First-principles data

| formula | space group | case | method | remark | formation energy E_f [eV] |
|---|---|---|---|---|---|
| RuPt4Cu2Al | P4/mmm | neutral Al-on-Cu antisite (next to 8 Pt and 4 Ru), 32-atom cell, from the pure elements | DFT-PBEsol | - | -1.91 |
| HfZrSn | Pnma | neutral Hf-on-Sn antisite, 24-atom cell, from the pure elements | vdW-DF2 | doubtful: it includes the strain energy of another functional's geometry | 0.94 |